Simulation summary

wurtzite AlN (P63mc), Ti-Zr pair (TiAl–ZrAl), charge 0, spin 1, about Cs symmetry, nucleus: N with 3 Al at 1.88 to 1.92 Å, 1 Ti at 2.04 Å and 1 Zr at 2.70 Å, 2.04 Å from the atom with the most spin; PBEsol on HSE06 geometries (remark: the ground state is unsure); ¹⁴N isotropic hyperfine coupling constant: -1.93 MHz; ¹⁴N anisotropic hyperfine constant b (A∥ = a + 2b): -0.42 MHz; e²Qq/h (¹⁴N): -0.81 MHz; local spin population from Voronoi analysis: 0.055 electrons
BN (F-43m), Si-vacancy pair (SiB–VN), charge -1, spin 1/2, about C1 symmetry, nucleus: N with 4 B at 1.55 to 1.58 Å, 1.55 Å from the atom with the most spin; HSE06; ¹⁴N isotropic hyperfine coupling constant: 10.9 MHz; ¹⁴N anisotropic hyperfine constant b (A∥ = a + 2b): 2.25 MHz; local spin population from Voronoi analysis: 0.036 electrons; integrated s spin density inside the atomic PAW sphere: 0.004 electrons; site-projected net spin of p character (PAW sphere): 0.020 electrons